compound, symmetry, method, remark, result
Tl3AgTe2, "P21/c, no. 14", r2SCAN+rVV10, -, net spin moment 0.0 Bohr magnetons per atom
6H-perovskite NaBa3Ir2O9, -, DFT-r2SCAN, the magnetic order is undecided, maximum local magnetic moment 0.95 μB; μ_0M_s 0.00 T